With LDA, we obtain for the (11-20) surface of wurtzite AlP (P63mc) (7.7 Å film) (remark: doubtful: it includes the strain energy of another functional's geometry) a surface energy of 0.98 J/m².
Calculations on a Ba3 O1 Si1(001) slab (Pnma) (film 14.8 angstroms in thickness) with HSE06 yield a surface energy of 0.44 J/m².
Calculations on a Pd1 Ta2(100) slab (P4/nmm) (film 8.2 angstroms in thickness) with PBEsol yield a surface energy of 2.82 J/m².
Calculations on an Ag6 Au5 Ga1(001) slab (Immm) (film 17.9 angstroms in thickness) with HISS (remark: doubtful: it includes the strain energy of another functional's geometry) yield a surface energy of 0.94 J/m².